DFT results

wurtzite AlN by PBEsol0 => theoretical direct band gap 6.072 eV; vs measured: band gap = 6.28 eV (wurtzite, 300 K)
GeZr4O10 (space group I4/mmm) by PBE => theoretical direct band gap 0.521 eV
tetragonal PbTiO3 (space group P4mm) by PBE+U => theoretical direct band gap 2.899 eV
ordered AgTa<sub>0.5</sub>Nb<sub>0.5</sub>O<sub>3</sub> (space group R3) by PBEsol => theoretical direct band gap 1.825 eV